DFT results

formula & system & method & remark & Fermi-level-independent charge state in the band gap of amorphous InGaZn₄O₇ [e] \\
\hline
In-on-Al substitutional defect near the amorphous Al₂O₃/amorphous InGaZn₄O₇ heterointerface & at a depth of 0.3 Å in amorphous Al₂O₃ from interface 2, 4-fold coordinated by O & HSE06 & one site in one model; shallow levels aren't counted & 0.00 \\